r2SCAN predicts that TbTh3 (Pm-3m) (remark: 4f moments left out) has a net magnetic moment μ of 0.00 μ_B/atom.

r2SCAN gives CaH(BH4) (Pmn21) a formation energy from the elements of -0.44 eV atom⁻¹.

r2SCAN gives strontium gallium tantalate (I4/m) an elongation of the equilibrium crystal shape of 1, a flatness of the equilibrium crystal habit of 1.01, a largest {hkl} Wulff area fraction of 37 %, a mean surface energy of the equilibrium morphology of 1.36 J/m2, an energy of formation of a 5 nm nanocrystal of -2.920 eV atom⁻¹ and a sphericity of the Wulff shape of 0.96.

r2SCAN+rVV10 gives BaTa2O6 (P-31m) a B0 of 100 GPa.

r2SCAN+rVV10 predicts that the (130) CaCr4C4 surface (I4/m) has an E_surf of 1.92 J/m2.

r2SCAN+U with 6 eV on Ni predicts that the (110) Bi2NiO6 surface (P42/mnm) (on: cation, u: Ni 6) has a CO adsorption energy at a metal or metalloid cation site of -0.40 eV.

G₀W₀@r2SCAN, with the vacuum from r2SCAN gives the (01-12) Sc2In4O9 surface (P-3c1) an electron affinity χ of the lowest-energy surface from G_0W_0 of 2.99 eV and a G₀W₀ ionization energy (IE) of the lowest-energy facet of 7.35 eV.

r2SCANh predicts that PbBi16Mg7O48 (Fmmm) has a volumetric mass density of 8.07 g/cc and a ΔE vs. competing phases of 30 meV per atom.

r2SCAN gives HfAgGa (P-6m2) an elongation of the equilibrium crystal shape of 1, a flatness of the equilibrium crystal habit of 1.094, a mean surface energy of the equilibrium morphology of 1.59 J/m2, an energy of formation of a 5 nm nanocrystal of -0.042 eV atom⁻¹ and a sphericity of the Wulff shape of 0.95.

LDA predicts that the (10-10) Ti4AlC3 surface (P63/mmc) has an E_surf of 2.46 J/m2.

r2SCAN+rVV10 gives CuMnGaS3 (Cm) an average electron effective mass of 0.38 m_0.

r2SCAN predicts that Ba3Sc2F12 (P4/mbm) has a B0 of 67 GPa.

r2SCAN predicts that LaCuO3 (R-3c) has a net magnetic moment μ of 0.00 μ_B/atom.

r2SCAN predicts that Nd2NCl2F (Ibam) has a volume per atom of 19.3 Å^3/atom.

DD-r2SCANH with spin-orbit coupling predicts that CuIn2PSe2 (I-4m2) has a bandgap difference (lowest direct − fundamental, DD-r2SCANH) of 0.00 eV.

r2SCAN gives In4SbTe3 (I4/mmm) a modulus of rigidity of 23 GPa and a tensile modulus of 61 GPa.

HSE06+D3 predicts that AgCuInGaTe4 (I-4) has a volume per atom of 29.1 Å^3/atom.

r2SCANh gives TiSn2O4 (P42/mbc) a volume per atom of 15.3 Å^3/atom.

HSE06 gives Ga8O5(BO4)(BO3)3 (Cm) a calculated electronic band gap of 4.82 eV. Experimentally, Ga8O5(BO4)(BO3)3 (C2/m) has a band gap of 4.46 eV (powder, hydrothermal synthesis).

r2SCAN predicts that YMg8Cu4 (I4/mmm) has a formation energy from the elements of -0.09 eV atom⁻¹.

LDA against the same structure relaxed again predicts that wadsleyite (magnesium orthosilicate) (compare: structure) has an E − E_ref (LDA, ref: lower-energy structure in the trial report) of 22 meV per atom.

r2SCAN gives the (010) surface of CeIrZn2 (Cmcm) an E_surf of 1.36 J/m2.

r2SCAN+rVV10 gives RbLuZnSe3 (Cmcm) a B0 of 31 GPa.

PBEsol predicts that the (130) Ti4O5 surface (I4/m) has an E_surf of 1.10 J/m2.